First-principles data

We ran SCAN+rVV10 on MgSe2 (C2/m, #12) and found that its average volume per atom is 24.2 Å^3/atom.
When FeCo4Ge3 (P4/mmm) is calculated with MACE-MPA-0 (machine-learned potential), the average volume per atom is 11.8 Å^3/atom.